Computed values

PBEsol gives a neutral gold-on-silver antisite (Au_Ag) in SrAu2AgZn2 (P-3m1) (36-atom cell) (remark: doubtful) an electronic density of states near the Fermi level (within about 0.4 eV) of 0.392 states/eV per atom.

PBEsol predicts that an iron atom occupying a nickel lattice site (Fe_Ni) (4-fold site) in Y2RhNi3Ga4 (C222) (1 in 9) has an electronic density of states near the Fermi level (within about 0.4 eV) of 0.652 states/eV per atom, a spin polarisation near the Fermi level of -7.78 %, a total spin magnetic moment of the cell of 2.107 μ_B and a maximum atom-resolved spin moment of 2.216 μ_B.

LDA predicts that Ca2Zn2In (P4/mbm) has an electronic density of states near the Fermi level (within about 0.4 eV) of 0.601 states/eV per atom.

TM gives a tantalum atom occupying a hafnium lattice site (Ta_Hf) in Hf2NbC3 (P-3m1) (1 in 8) an electronic density of states near the Fermi level (within about 0.4 eV) of 0.251 states/eV per atom.

HSE12 predicts that an yttrium atom occupying a zirconium lattice site (Y_Zr) in ZrTiIr (C2/m) (1 in 12) has an electronic density of states near the Fermi level (within about 0.4 eV) of 0.502 states/eV per atom.

r²SCAN predicts that Ba3Cu2Fe2O5Se2 (I4/mmm) (remark: not the ground state) has an electronic density of states near the Fermi level (within about 0.4 eV) of 0.286 states/eV per atom, a spin polarisation near the Fermi level of -47.59 % and a maximum atom-resolved spin moment of 3.845 μ_B.

HSEsol gives CuO (I4/m) an electronic density of states near the Fermi level (within about 0.4 eV) of 0.399 states/eV per atom.

r2SCAN+rVV10 gives Hf2PdCu2 (P4/mbm) an electronic density of states near the Fermi level (within about 0.4 eV) of 0.696 states/eV per atom.

HSEsol predicts that a lithium atom occupying a molybdenum lattice site (Li_Mo) in α-molybdenum diboride (P6/mmm) (1 in 18) has an electronic density of states near the Fermi level (within about 0.4 eV) of 0.355 states/eV per atom.

PBEsol gives a neutral vacancy on the aluminum sublattice (V_Al) in gamma′-trinickel aluminide (32-atom cell) an electronic density of states near the Fermi level (within about 0.4 eV) of 1.092 states/eV per atom, a spin polarisation near the Fermi level of -28.47 %, a total spin magnetic moment of the cell of 7.23 μ_B and a maximum atom-resolved spin moment of 0.366 μ_B.

HSE06 gives a neutral vacancy on the ruthenium sublattice (V_Ru) in RuRh3Al4 (Pmmm) (32-atom cell) an electronic density of states near the Fermi level (within about 0.4 eV) of 0.186 states/eV per atom.

HSE06 gives a neutral vacancy on the selenium sublattice (V_Se) (site 1 of 7) in TaW3SSe7 (Pm) (24-atom cell) an electronic density of states near the Fermi level (within about 0.4 eV) of 0.243 states/eV per atom.

r2SCAN-L gives Sr4Ru2CoNiSi4 (I-42m) an electronic density of states near the Fermi level (within about 0.4 eV) of 0.577 states/eV per atom.

PBEsol predicts that Mg5PdIn (P4/mmm) has an electronic density of states near the Fermi level (within about 0.4 eV) of 0.352 states/eV per atom.

HISS predicts that a beryllium atom occupying a palladium lattice site (Be_Pd) (site 2 of 2) in D022 TaPd3 (1 in 27) has an electronic density of states near the Fermi level (within about 0.4 eV) of 0.260 states/eV per atom.

HSE06 predicts that La3Ir7Rh2 (C2/m) has an electronic density of states near the Fermi level (within about 0.4 eV) of 0.610 states/eV per atom.

LDA predicts that Sn5Se7 (C2/m) (remark: doubtful) has an electronic density of states near the Fermi level (within about 0.4 eV) of 0.304 states/eV per atom.

r2SCAN+SOC gives BaNbNiAs2 (I-4m2) an electronic density of states near the Fermi level (within about 0.4 eV) of 0.658 states/eV per atom.

PBEsol predicts that a calcium atom occupying a niobium lattice site (Ca_Nb) in A15 Nb3Pt (Pm-3n) (1 in 24) has an electronic density of states near the Fermi level (within about 0.4 eV) of 0.990 states/eV per atom.

PBEsol predicts that a sulfur atom occupying a phosphorus lattice site (S_P) (next to 3 Hf and 3 Zr) in ordered Hf0.25Zr0.75Sb0.5P0.5 (P3m1) (1 in 8) has an electronic density of states near the Fermi level (within about 0.4 eV) of 0.273 states/eV per atom.

rVV10 gives ordered Hf0.75Ti0.25SSe (P-3m1) an electronic density of states near the Fermi level (within about 0.4 eV) of 0.197 states/eV per atom.

LDA gives a neutral vacancy on the tin sublattice (V_Sn) in CuSnSb (P3m1) (27-atom cell) an electronic density of states near the Fermi level (within about 0.4 eV) of 0.379 states/eV per atom.

PBEsol predicts that HfNb2B4 (Immm) has an electronic density of states near the Fermi level (within about 0.4 eV) of 0.175 states/eV per atom.

PBEsol gives Ta6W5Ru (Immm) (remark: doubtful: it relaxed to a cell whose proportions differ from the given one's by over 8%) an electronic density of states near the Fermi level (within about 0.4 eV) of 0.539 states/eV per atom.

HSE06 predicts that ordered Sn0.5Ge0.5 (Cm) has an electronic density of states near the Fermi level (within about 0.4 eV) of 0.068 states/eV per atom.

r²SCAN gives a lithium atom occupying an aluminum lattice site (Li_Al) (8-fold site) in Pd5Al3 (Pbam) (1 in 12) an electronic density of states near the Fermi level (within about 0.4 eV) of 0.285 states/eV per atom.

r²SCAN predicts that Ti substituting for Mn in MnFeCo2Ni4 (C2/m) (1 in 4) (remark: doubtful) has an electronic density of states near the Fermi level (within about 0.4 eV) of 0.670 states/eV per atom, a spin polarisation near the Fermi level of -48.09 %, a total spin magnetic moment of the cell of 43.55 μ_B and a maximum atom-resolved spin moment of 3.425 μ_B.

PBEsol gives RuNi4Ag3 (P1) an electronic density of states near the Fermi level (within about 0.4 eV) of 1.348 states/eV per atom, a spin polarisation near the Fermi level of -40.82 % and a maximum atom-resolved spin moment of 0.639 μ_B.

MVS gives a neutral P vacancy (site 1 of 2) in Sc4P3Te (P63/mmc) (48-atom cell) an electronic density of states near the Fermi level (within about 0.4 eV) of 0.311 states/eV per atom.

r²SCAN predicts that an oxygen atom occupying a nitrogen lattice site (O_N) (site 2 of 5) in Ga2Al4N5As (Cm) (1 in 10) has an electronic density of states near the Fermi level (within about 0.4 eV) of 0.094 states/eV per atom.

HSE06 gives a barium atom occupying a strontium lattice site (Ba_Sr) in SrPd4Si (Pmma) (1 in 4) an electronic density of states near the Fermi level (within about 0.4 eV) of 0.249 states/eV per atom.

MS0 predicts that a tin atom occupying an indium lattice site (Sn_In) (4-fold site) in MgMnIn4S8 (R3m) (1 in 8) (remark: not the ground state) has an electronic density of states near the Fermi level (within about 0.4 eV) of 0.089 states/eV per atom, a spin polarisation near the Fermi level of 49.01 %, a total spin magnetic moment of the cell of 9.011 μ_B and a maximum atom-resolved spin moment of 4.403 μ_B.